Computed values

a mean-field microkinetic model on rev-vdW-DF2 (worse than guessing on published processes) gives N2H4-based thermal ALD of iridium from [Ir(η⁵-C5H5)(1,5-COD)] on Ir(211) (doses: 10 Pa for 2 s then 100 Pa for 10 s, with 5 s purges, cod: 1,5-cyclooctadiene) (remark: this model missed its lab check; every site acts as a step edge in the model; the precursor already loosens a ligand as it lands; the model has no sink for the precursor's carbon, so any that stays limits growth; no growth of Ir, with solid C favoured; that may be false, as this functional puts deposition too far uphill) a net Ir GPC at 100 °C of 0.00 atoms/nm² and a net Ir GPC at 300 °C of 0.00 atoms/nm².